Simulation summary

## AlLuB2O6 (#148), biaxial ε∥ = +1.6%, (0001) plane
HSE06 hybrid DFT results
ε⊥ (normal to the (0001) plane): -1.397 %

## Ga3In5As5Sb3 (#160), biaxial ε∥ = -1.2%, (0001) plane
r2SCAN meta-GGA results
ε⊥ (normal to the (0001) plane): 0.576 %